Simulation summary

Formula & Symmetry & Case & Theory & Remark & Result \\
\hline
AsO6SrV & No. 163 & free holes & r2SCAN + spin-orbit coupling & The holes are so heavy that they may hop rather than move in bands, which the calculation assumes & thermopower S with 1e+18 carriers/cm³ at 900 K 890 μV K⁻¹; thermopower S with 1e+19 carriers/cm³ at 900 K 692 μV K⁻¹; thermopower S with 1e+20 carriers/cm³ at 900 K 494 μV K⁻¹; thermopower S with 1e+21 carriers/cm³ at 900 K 296 μV K⁻¹ \\
SrBiCuOSe2 & P21/m & holes & r2SCAN + spin-orbit coupling & The undoped crystal's own electrons and holes change the coefficient by 10 μV/K or more up to 10¹⁸ per cm³ at 600 K and up to 10¹⁹ at 900 K, and the second set's often at heavier doping and lower temperature too. Those values, of which some even have their sign reversed, hang on the gap, and on giving electrons and holes the same relaxation time. r2SCAN usually makes a gap too narrow. HSE06 gives these bands a gap of 1.40 eV & thermopower S with 1e+18 carriers/cm³ at 900 K -207 μV K⁻¹; thermopower S with 1e+19 carriers/cm³ at 900 K 397 μV K⁻¹; thermopower S with 1e+20 carriers/cm³ at 900 K 368 μV K⁻¹; thermopower S with 1e+21 carriers/cm³ at 900 K 178 μV K⁻¹ \\
BaBiNbO6 & No. 163 & electrons in the conduction band & r2SCAN + spin-orbit coupling & - & thermopower S with 1e+18 carriers/cm³ at 900 K -652 μV K⁻¹; thermopower S with 1e+19 carriers/cm³ at 900 K -453 μV K⁻¹; thermopower S with 1e+20 carriers/cm³ at 900 K -257 μV K⁻¹; thermopower S with 1e+21 carriers/cm³ at 900 K -75 μV K⁻¹ \\
O7Sc2Ti2 & No. 12 & electrons in the conduction band & HSE06 + spin-orbit coupling & - & thermopower S with 1e+18 carriers/cm³ at 900 K -843 μV K⁻¹; thermopower S with 1e+19 carriers/cm³ at 900 K -644 μV K⁻¹; thermopower S with 1e+20 carriers/cm³ at 900 K -446 μV K⁻¹; thermopower S with 1e+21 carriers/cm³ at 900 K -249 μV K⁻¹ \\
C4H14CdCl4N2 & No. 14 & electrons in the conduction band & r2SCAN + spin-orbit coupling & - & thermopower S with 1e+18 carriers/cm³ at 900 K -623 μV K⁻¹; thermopower S with 1e+19 carriers/cm³ at 900 K -425 μV K⁻¹; thermopower S with 1e+20 carriers/cm³ at 900 K -230 μV K⁻¹; thermopower S with 1e+21 carriers/cm³ at 900 K -58 μV K⁻¹ \\
ordered Hf0.5Ti0.5O2 & No. 13 & electrons in the conduction band & HSE06 + spin-orbit coupling & - & thermopower S with 1e+18 carriers/cm³ at 900 K -833 μV K⁻¹; thermopower S with 1e+19 carriers/cm³ at 900 K -635 μV K⁻¹; thermopower S with 1e+20 carriers/cm³ at 900 K -437 μV K⁻¹; thermopower S with 1e+21 carriers/cm³ at 900 K -240 μV K⁻¹ \\
Ca3Ga3O14SbSi2 & No. 150 & free holes & HSE06 + spin-orbit coupling & The holes are so heavy that they may hop rather than move in bands, which the calculation assumes & thermopower S with 1e+18 carriers/cm³ at 900 K 876 μV K⁻¹; thermopower S with 1e+19 carriers/cm³ at 900 K 677 μV K⁻¹; thermopower S with 1e+20 carriers/cm³ at 900 K 479 μV K⁻¹; thermopower S with 1e+21 carriers/cm³ at 900 K 280 μV K⁻¹ \\
3R-AgO2Rh & - & electrons in the conduction band & r2SCAN + spin-orbit coupling & The undoped crystal's own electrons and holes change the coefficient by 10 μV/K or more up to 10¹⁹ per cm³ at 900 K, and the second set's often at heavier doping and lower temperature too. Those values hang on the gap, and on giving electrons and holes the same relaxation time. r2SCAN usually makes a gap too narrow. HSE06 gives these bands a gap of 2.12 eV & thermopower S with 1e+18 carriers/cm³ at 900 K -393 μV K⁻¹; thermopower S with 1e+19 carriers/cm³ at 900 K -469 μV K⁻¹; thermopower S with 1e+20 carriers/cm³ at 900 K -312 μV K⁻¹; thermopower S with 1e+21 carriers/cm³ at 900 K -137 μV K⁻¹ \\
BaO6PdSe2 & No. 15 & electrons in the conduction band & r2SCAN + spin-orbit coupling & - & thermopower S with 1e+18 carriers/cm³ at 900 K -797 μV K⁻¹; thermopower S with 1e+19 carriers/cm³ at 900 K -598 μV K⁻¹; thermopower S with 1e+20 carriers/cm³ at 900 K -400 μV K⁻¹; thermopower S with 1e+21 carriers/cm³ at 900 K -196 μV K⁻¹ \\
Al2GaSb3 & No. 9 & free holes & HSE06 + spin-orbit coupling & - & thermopower S with 1e+18 carriers/cm³ at 900 K 575 μV K⁻¹; thermopower S with 1e+19 carriers/cm³ at 900 K 379 μV K⁻¹; thermopower S with 1e+20 carriers/cm³ at 900 K 197 μV K⁻¹; thermopower S with 1e+21 carriers/cm³ at 900 K 77 μV K⁻¹ \\
brannerite-type MgO6V2 & - & free holes & r2SCAN + spin-orbit coupling & - & thermopower S with 1e+18 carriers/cm³ at 900 K 835 μV K⁻¹; thermopower S with 1e+19 carriers/cm³ at 900 K 637 μV K⁻¹; thermopower S with 1e+20 carriers/cm³ at 900 K 439 μV K⁻¹; thermopower S with 1e+21 carriers/cm³ at 900 K 242 μV K⁻¹ \\
AlN & Fm-3m & holes & HSE06 + spin-orbit coupling & - & thermopower S with 1e+18 carriers/cm³ at 900 K 778 μV K⁻¹; thermopower S with 1e+19 carriers/cm³ at 900 K 579 μV K⁻¹; thermopower S with 1e+20 carriers/cm³ at 900 K 382 μV K⁻¹; thermopower S with 1e+21 carriers/cm³ at 900 K 193 μV K⁻¹ \\
Ca3(BH4)3(BO3) & Cmc21 & electrons & HSE06 + spin-orbit coupling & - & thermopower S with 1e+18 carriers/cm³ at 900 K -631 μV K⁻¹; thermopower S with 1e+19 carriers/cm³ at 900 K -434 μV K⁻¹; thermopower S with 1e+20 carriers/cm³ at 900 K -242 μV K⁻¹; thermopower S with 1e+21 carriers/cm³ at 900 K -86 μV K⁻¹ \\
Te3Th & No. 11 & free holes & r2SCAN + spin-orbit coupling & The undoped crystal's own electrons and holes change the coefficient by 10 μV/K or more up to 10¹⁹ per cm³ at 600 K and up to 10²⁰ at 900 K, and the second set's often at heavier doping and lower temperature too. Those values, of which some even have their sign reversed, hang on the gap, and on giving electrons and holes the same relaxation time. r2SCAN usually makes a gap too narrow. HSE06 gives these bands a gap of 0.76 eV & thermopower S with 1e+18 carriers/cm³ at 900 K -315 μV K⁻¹; thermopower S with 1e+19 carriers/cm³ at 900 K -208 μV K⁻¹; thermopower S with 1e+20 carriers/cm³ at 900 K 262 μV K⁻¹; thermopower S with 1e+21 carriers/cm³ at 900 K 152 μV K⁻¹ \\
Bi2O9S2 & No. 2 & electrons in the conduction band & r2SCAN + spin-orbit coupling & The electrons are so heavy that they may hop rather than move in bands, which the calculation assumes & thermopower S with 1e+18 carriers/cm³ at 900 K -710 μV K⁻¹; thermopower S with 1e+19 carriers/cm³ at 900 K -512 μV K⁻¹; thermopower S with 1e+20 carriers/cm³ at 900 K -312 μV K⁻¹; thermopower S with 1e+21 carriers/cm³ at 900 K -104 μV K⁻¹ \\
C2O6Ti & No. 14 & free holes & r2SCAN + spin-orbit coupling & - & thermopower S with 1e+18 carriers/cm³ at 900 K 830 μV K⁻¹; thermopower S with 1e+19 carriers/cm³ at 900 K 631 μV K⁻¹; thermopower S with 1e+20 carriers/cm³ at 900 K 433 μV K⁻¹; thermopower S with 1e+21 carriers/cm³ at 900 K 237 μV K⁻¹ \\
ordered PtSe0.5S1.5 & No. 12 & electrons in the conduction band & HSE06 + spin-orbit coupling & - & thermopower S with 1e+18 carriers/cm³ at 900 K -719 μV K⁻¹; thermopower S with 1e+19 carriers/cm³ at 900 K -523 μV K⁻¹; thermopower S with 1e+20 carriers/cm³ at 900 K -327 μV K⁻¹; thermopower S with 1e+21 carriers/cm³ at 900 K -144 μV K⁻¹ \\
double perovskite O6Sr2TaY & - & electrons in the conduction band & HSE06 + spin-orbit coupling & - & thermopower S with 1e+18 carriers/cm³ at 900 K -719 μV K⁻¹; thermopower S with 1e+19 carriers/cm³ at 900 K -522 μV K⁻¹; thermopower S with 1e+20 carriers/cm³ at 900 K -331 μV K⁻¹; thermopower S with 1e+21 carriers/cm³ at 900 K -166 μV K⁻¹ \\
CuSeSrTe2Y & No. 63 & free holes & r2SCAN + spin-orbit coupling & The undoped crystal's own electrons and holes change the coefficient by 10 μV/K or more up to 10¹⁸ per cm³ at 900 K, and the second set's often at heavier doping and lower temperature too. Those values hang on the gap, and on giving electrons and holes the same relaxation time. r2SCAN usually makes a gap too narrow. HSE06 gives these bands a gap of 1.10 eV & thermopower S with 1e+18 carriers/cm³ at 900 K 341 μV K⁻¹; thermopower S with 1e+19 carriers/cm³ at 900 K 410 μV K⁻¹; thermopower S with 1e+20 carriers/cm³ at 900 K 230 μV K⁻¹; thermopower S with 1e+21 carriers/cm³ at 900 K 90 μV K⁻¹ \\
AsLiMgO4 & No. 62 & electrons in the conduction band & r2SCAN + spin-orbit coupling & - & thermopower S with 1e+18 carriers/cm³ at 900 K -552 μV K⁻¹; thermopower S with 1e+19 carriers/cm³ at 900 K -355 μV K⁻¹; thermopower S with 1e+20 carriers/cm³ at 900 K -172 μV K⁻¹ \\
B3O6Sb & No. 5 & free holes & HSE06 + spin-orbit coupling & - & thermopower S with 1e+18 carriers/cm³ at 900 K 787 μV K⁻¹; thermopower S with 1e+19 carriers/cm³ at 900 K 588 μV K⁻¹; thermopower S with 1e+20 carriers/cm³ at 900 K 390 μV K⁻¹; thermopower S with 1e+21 carriers/cm³ at 900 K 198 μV K⁻¹ \\
Ge4SeS3 & P-1 & holes & HSE06 + spin-orbit coupling & - & thermopower S with 1e+18 carriers/cm³ at 900 K 707 μV K⁻¹; thermopower S with 1e+19 carriers/cm³ at 900 K 510 μV K⁻¹; thermopower S with 1e+20 carriers/cm³ at 900 K 316 μV K⁻¹; thermopower S with 1e+21 carriers/cm³ at 900 K 142 μV K⁻¹ \\
AgCu2PSe4 & No. 121 & electrons in the conduction band & HSE06 + spin-orbit coupling & - & thermopower S with 1e+18 carriers/cm³ at 900 K -492 μV K⁻¹; thermopower S with 1e+19 carriers/cm³ at 900 K -309 μV K⁻¹; thermopower S with 1e+20 carriers/cm³ at 900 K -184 μV K⁻¹; thermopower S with 1e+21 carriers/cm³ at 900 K -96 μV K⁻¹ \\
Ba3F16Mg4Sr & No. 8 & free holes & r2SCAN + spin-orbit coupling & The holes are so heavy that they may hop rather than move in bands, which the calculation assumes & thermopower S with 1e+18 carriers/cm³ at 900 K 838 μV K⁻¹; thermopower S with 1e+19 carriers/cm³ at 900 K 640 μV K⁻¹; thermopower S with 1e+20 carriers/cm³ at 900 K 442 μV K⁻¹; thermopower S with 1e+21 carriers/cm³ at 900 K 247 μV K⁻¹ \\